DFT results

We ran r²SCAN on B6C (R-3m) (at 300 K) and found that its κph is 130 W m⁻¹ K⁻¹, its phonon thermal conductivity of the isotopically pure crystal is 150 W m⁻¹ K⁻¹, its κph with boundary scattering for 100 nm grains is 41 W m⁻¹ K⁻¹, its lattice heat diffusivity is 57 mm²/s, its ρc_v is 2.32 MJ/(m³ K) and its heat-capacity-weighted mean anharmonic linewidth relative to frequency (%) is 0.17.